Computed values

| crystal | symmetry | functional | G-modulus [GPa] | Young's modulus E [GPa] |
|---|---|---|---|---|
| monoclinic KBa2ReO6 | P21/c | r2SCAN | 29 | 77 |
| cubic LiNbPd16Zn8Al6 | Fm-3m | r2SCAN | 33 | 92 |
| orthorhombic ordered Os2Ge0.5Si2.5 | P21212 | r2SCAN | 133 | 337 |
| tetragonal Y5Al3C4 | P4/mbm | r2SCAN | 79 | 190 |
| tetragonal TiGaAl2 | I4/mmm | r2SCAN | 93 | 219 |
| monoclinic Ba3HfTi2N6 | C2/m | r2SCAN | 47 | 124 |
| cubic Ca2PdAu | Fm-3m | r2SCAN | 24 | 63 |
| Zr4TiGe3 | I4/mcm | r2SCAN | 71 | 181 |
| rhombohedral ordered In1.5Al0.5S3 | R3 | r2SCAN | 33 | 87 |
| monoclinic PdOsSbTe3 | P21 | r2SCAN | 50 | 130 |
| tetragonal MgMn2O4 | I41/amd | r2SCAN | 59 | 156 |
| rhombohedral TlDy4In3Se8 | R-3m | r2SCAN+rVV10 | 26 | 66 |